DFT results

Task: estimate the r2SCAN result for N trapped at a vacancy of Si in IrSi (Pnma) (N next to 4 Ir, host Ir displaced off the lattice sites) (remark: not checked against measurements).
Answer: binding energy Eb between the vacancy and the N interstitial (zero-point vibrations omitted, positive if binding is favourable) 1.01 eV and interstitial N–vacancy binding energy including zero-point energy (positive = attractive) 1.02 eV

Q: What does PBEsol on rescaled r²SCAN geometries give for one N atom captured by the Si monovacancy in titanium monosilicide (Pnma, No. 62) (N coordinated by 5 Ti) (remark: not checked against measurements)?
A: The binding energy Eb between the vacancy and the N interstitial (zero-point vibrations omitted, positive if binding is favourable) is 2.49 eV and the N–vacancy binding energy (relative to interstitial N, positive for attraction, with r2SCAN ZPE correction) is 2.49 eV.

Task: estimate the r2SCAN result for one N atom captured by the Rh monovacancy in rhodium monosilicide (Pnma, No. 62) (N adjacent to 3 Si and 1 Rh) (remark: not checked against measurements).
Answer: binding energy Eb between the vacancy and the N interstitial (zero-point vibrations omitted, positive if binding is favourable) 2.17 eV and interstitial N–vacancy binding energy including zero-point energy (positive = attractive) 2.18 eV

Q: What does RPBE on rescaled r²SCAN geometries give for N trapped at a vacancy in Al (Fm-3m) (N next to 4 Al) (remark: not checked against measurements; a site further from the vacancy may bind it more)?
A: The binding energy Eb between the vacancy and the N interstitial (zero-point vibrations omitted, positive if binding is favourable) is -0.03 eV and the N–vacancy binding energy (relative to interstitial N, positive for attraction, with r2SCAN ZPE correction) is -0.03 eV.

Q: What does PBEsol on rescaled r²SCAN geometries give for one N atom captured by the Ni monovacancy in nickel monosilicide (Pnma, No. 62) (N adjacent to 3 Si and 1 Ni) (remark: not checked against measurements)?
A: The binding energy Eb between the vacancy and the N interstitial (zero-point vibrations omitted, positive if binding is favourable) is 1.82 eV and the N–vacancy binding energy (relative to interstitial N, positive for attraction, with r2SCAN ZPE correction) is 1.82 eV.

Q: What does PBEsol on rescaled r²SCAN geometries give for one N atom captured by the Pt monovacancy in platinum dialuminide (Fm-3m, No. 225) (N coordinated by 4 Al) (remark: not checked against measurements; a lower, broken-up form of the interstitial isn't counted)?
A: The binding energy Eb between the vacancy and the N interstitial (zero-point vibrations omitted, positive if binding is favourable) is 2.47 eV and the N–vacancy binding energy (relative to interstitial N, positive for attraction, with r2SCAN ZPE correction) is 2.48 eV.

Q: What does PBEsol on rescaled r²SCAN geometries give for one N atom captured by the Ni monovacancy in trinickel silicide (Pm-3m, No. 221) (N coordinated by 5 Ni) (remark: not checked against measurements)?
A: The binding energy Eb between the vacancy and the N interstitial (zero-point vibrations omitted, positive if binding is favourable) is 0.85 eV and the N–vacancy binding energy (relative to interstitial N, positive for attraction, with r2SCAN ZPE correction) is 0.86 eV.

Task: estimate the RPBE on rescaled r²SCAN geometries result for one N atom captured by the Al monovacancy in Ru2Al3 (I4/mmm, No. 139) (lowest in energy of the symmetry-distinct Al sites, N coordination: 1 Al + 4 Ru) (remark: not checked against measurements).
Answer: binding energy Eb between the vacancy and the N interstitial (zero-point vibrations omitted, positive if binding is favourable) 0.70 eV and N–vacancy binding energy (relative to interstitial N, positive for attraction, with r2SCAN ZPE correction) 0.72 eV